DFT results

In segregated at the Σ3 (112)[1$\bar{1}$0] symmetric tilt grain boundary in fcc Cu, solute swapped for a Cu atom 3.2 Å from the plane of the boundary, one per 0.63 nm² of boundary area by r²SCAN (remark: this method missed its lab check) => E$_{seg}$ vs. substitutional solute in bulk Cu (E$_{seg}$ < 0: segregation favored) -0.29 eV